compound	system	functional	remark	activation energy of the reaction from the adsorbed state, from the local Arrhenius slope at 250 °C [eV]	log k (base 10, k in s⁻¹) for the surface reaction from the adsorbed state at 250 °C	log10 of the reverse rate constant in s⁻¹ at 250 °C	−k<sub>B</sub> d ln k<sub>des</sub>/d(1/T) of the gaseous product at 250 °C [eV]	log10(k<sub>des</sub>/s⁻¹) of the gaseous product at 250 °C	log10 of the reactive uptake coefficient at 250 °C
amorphous SiO2 with 4.1 OH per nm², carrying the product of O-H* + MoOCl4 → O-MoOCl3* + HCl	reaction MoOCl3* + H2 → MoHOCl2* + HCl, 1.45 nm² cell, gas at 10 Pa	transition-state theory on HSE06-D3(BJ)//r2SCAN+rVV10	not checked against measurements; one patch of a glass that a learned potential made; the slab has a lower form	1.27	-3.2	4.3	0.33	11.5	-15.0